Calculated properties

When one titanium atom adsorbed on the bare (001) face of β-phase Mo2N is calculated with rev-vdW-DF2 (remark: the same calculation in r2SCAN+rVV10 missed its lab check on barriers), the activation energy for adatom hopping along the easiest direction is 0.533 eV.
We ran RPBE on a single silicon atom on the (100) face of tungsten (remark: the same calculation in r2SCAN+rVV10 missed its lab check on barriers) and found that its activation energy for adatom hopping along the easiest direction is 1.908 eV, its E_d (hopping, second easiest direction) is 1.981 eV and its exchange diffusion barrier with a surface atom is 2.128 eV.
When a single Cl adatom on Cu(110) is calculated with RPBE (remark: the same calculation in r2SCAN+rVV10 missed its lab check on barriers), the activation energy for adatom hopping along the easiest direction is 0.289 eV.